crystal & system & method & remark & onset of the O K-edge absorption (where the cross-section reaches 0.25 Mb) [eV] & centroid of the O K-edge absorption (over 528 to 548 eV) [eV] & peak energy of the O K-edge absorption (1st of 2 peaks) [eV] & peak energy of the O K-edge absorption (2nd of 2 peaks) [eV] \\
\hline
amorphous In-Ga oxide (In:Ga = 2:1) & O atom (of a hydroxyl; neighbours In at 2.11 Å (which has 5 O), In at 2.25 Å (5 O), In at 2.31 Å (6 O); H at 0.989 Å; 0.99 Å from the defect) at interstitial H (charge +1; as a hydroxyl; nearest metals In at 2.5 Å, In at 2.6 Å, Ga at 2.6 Å, In at 2.6 Å and In at 2.7 Å), 1 eV broadening, energy scale calibrated to ZnO's measured peak & r2SCAN with half a core hole & such values missed their lab check; a learned potential made the glass & 533.55 & 539.83 & 534.8 & 539.8 \\